Calculated properties

Q: What does r2SCAN ΔSCF on r2SCAN+rVV10 geometries give for a C atom (in C12H33HfN4; bonded to 3 H and N; 2.3 Å above the adsorbate-free surface's top heavy atom; one of 2 alike) of reacted Hf(NEtMe)4 (turned into C12H33HfN4 (with H from the slab, on O)) on OH-terminated α-quartz SiO₂(0001) with 9.7 OH nm⁻² as geminal silanols (coverage 0.70 × 10¹⁴ cm⁻²) (remark: its lab check passed, but had no case like this; other products may be lower)?
A: The C 1s XPS peak position on a binding-energy scale zeroed at the adsorbate-free surface's vacuum level and calibrated with one measured line is 290.82 eV.